Simulation summary

Y3ZnIn2 (P4/mmm, #123), (110) face
functional: GGA-PBEsol
work function Φ: 3.66 eV

FeCoAl2 (P4/mmm, #123), (111) face
functional: r²SCAN
work function Φ: 4.67 eV

Pt7InSi2 (I4/mmm, #139), (114) face
functional: r²SCAN
work function Φ: 5.16 eV

FeAl (P4/mmm), (110) surface
functional: r²SCAN
work function Φ: 4.52 eV